Computed values

At the RPBE//rev-vdW-DF2 level, CH₃C(CH₃)N(ads) → CH₃C(CH₂)N(ads) + H(ads) on Si-terminated CoSi₂(111) shows an ETS − EIS, with the adsorbed reactant as initial state of 1.67 eV.
At the r2SCAN level, an In atom (with a share of the trapped electrons; neighbours O at 2.09 and 2.35 Å; nearest metal Zn at 2.77 Å; 1.39 Å from the defect) at an O vacancy (charge 0; the missing O was bonded to 2 In and 2 Zn; nearest metals In at 1.4 Å, Zn at 1.8 Å, In at 2.4 Å, Zn at 2.8 Å and In at 3.8 Å) in amorphous InGaZnO4 (remark: such values missed their lab check, which had only other elements; a learned potential made the glass) shows a ¹¹⁵In nuclear quadrupole coupling constant (C_Q) of -588 MHz and an EFG tensor asymmetry of 0.48.
At the PBE0-D3(BJ) on r2SCAN+rVV10 geometries level, the reaction Si-C + H2 → Si-H + H-C of one molecule with one Si-C bond in organosilicate glass (SiCOH) with CH2 as a quarter of its bridges (modelled as Si32C16O48H32) (at one 1.86 Å bond picked for a low transition state, with the attacked Si bonded to 1 O and 3 C, and the leaving C to 2 H and 2 Si at angles of 99°, 107° and 132° to the bond) (remark: barely checked against measurements; the glass is a bond-switching model; other bonds change too; probably about 0.2 eV too low, to judge by coupled cluster on molecules) shows a transition-state energy relative to the gas-phase molecule and pristine glass of 2.67 eV and an E_act with respect to the molecule's most favorable state next to the bond of 2.68 eV.
According to RPBE//rev-vdW-DF2, the reaction Al(CH3)3* + ScBr3* → Al(CH3)3Br* + ScBr2* on Al/Sc-terminated Al3Sc(111) (remark: the saddle is only one stage's, and another may be higher; DFT didn't follow the whole path; the top lies below the separated reactants or products) has a ΔE‡ from the separately adsorbed reactants of 0.67 eV.